{"compound": "1T-niobium(IV) sulfide", "system": "at 2 GPa", "method": "rVV10", "volume [Å³ per atom]": 19.1}
{"compound": "rhombohedral tin ditelluride", "space_group": "R-3m", "method": "r2SCAN+D3(BJ)", "volume [Å³ per atom]": 31.7}